Compound, Symmetry, System, Functional, Remark, E_vac − E_F [eV], observed
body-centered tetragonal In, -, "(001) facet, d_slab = 11.6 Å", PBE+rVV10L, -, 4.0, "In (tetragonal, In type, I4/mmm): work function = 4.08 eV"
TaTe4, "P4/mcc, no. 124", "(100) facet, d_slab = 13.0 Å", PBEsol, -, 4.8, -
CoNiGeSi, P21, "(100) surface, 9.1 Å film", r²SCAN+rVV10, -, 4.7, -
TiAl, "Pmmm, no. 47", "(110) facet, d_slab = 4.7 Å", AM05, -, 3.7, -
SrCu2O3, "Pmmn, no. 59", "(100) facet, d_slab = 6.0 Å", r²SCAN+D4, doubtful, 3.9, -
CuO, P42/mmc, "(101) surface, 5.1 Å film", PBE, -, 5.6, "CuO (C2/c): work function = 5.34 eV (photoelectric threshold of semiconductor, surface possibly not fully clean)"
TiCrC2, "R-3m, no. 166", "(11-20) facet, d_slab = 5.9 Å", PBE, doubtful, 4.0, -
TiSnS4, "P2/m, no. 10", "ultrathin sheet, 2 layers thick", PBE+D3(BJ), doubtful, 6.4, -